Simulation summary

crystal & symmetry & system & method & remark & surface energy [J/m²] \\
\hline
alpha-quartz GeO$_2$ & - & (0001)-oriented surface, 5.8 Å thick film & MACE-MPA-0 (machine-learned potential) & - & 1.52 \\
AlIn$_2$As$_3$ & I$\bar{4}$m2 & (100)-oriented surface, 10.5 Å thick film & SevenNet-l3i5 (machine-learned potential) & - & 0.49 \\
Ga5PAs4 & R3m & (11-20) surface, 6.0 Å film & PET-MAD-S 1.6 (machine-learned potential) & - & 0.75 \\
tetragonal HfO$_2$ & - & (100)-oriented surface, 7.2 Å thick film & WC & doubtful: it includes the strain energy of another functional's geometry & 1.29 \\
MoP & P$\bar{6}$m2 & (11$\bar{2}$0)-oriented surface, 9.6 Å thick film & MS2 & doubtful: it includes the strain energy of another functional's geometry & 2.64 \\
NiRuHf$_2$ & P4/mmm & (110)-oriented surface, 9.1 Å thick film & RPBE & doubtful: it includes the strain energy of another functional's geometry & 1.61 \\
Sn$_4$Pt & Ccce & (001)-oriented surface, 13.1 Å thick film & PET-OMat-S (machine-learned potential) & - & 0.54 \\
Ni3Sn & Pmmn & (100) surface, 6.3 Å film & GGA-PBEsol & - & 1.70 \\
Al$_4$Cu$_3$ & C2/m & (100)-oriented surface, 13.0 Å thick film & EAM (force field) & - & 1.22 \\
Ti$_2$CN & P4/mmm & (110)-oriented surface, 8.6 Å thick film & MACE-MPA-0 (machine-learned potential) & - & 1.96 \\
B-Ta2O5 & C2/c & (001) surface, 5.4 Å film & PET-OMAD-S (machine-learned potential) & - & 1.64 \\
Nb$_4$PBr & P4mm & (110)-oriented surface, 4.8 Å thick film & GGA-PBE & - & 0.99 \\
ilmenite SnCdO$_3$ & - & (0001)-oriented surface, 14.8 Å thick film & GGA-PBE & doubtful: it includes the strain energy of another functional's geometry & 0.67 \\
AlGa2N3 & Imm2 & (100) surface, 7.9 Å film & r²SCAN+D4+SOC & doubtful: it includes the strain energy of another functional's geometry & 2.42 \\
ZnGaInO$_4$ & R3m & (11$\bar{2}$0)-oriented surface, 4.9 Å thick film & r²SCAN & - & 1.35 \\
FeB4 & Pnnm & (010) surface, 5.3 Å film & LDA & doubtful: it includes the strain energy of another functional's geometry & 4.32 \\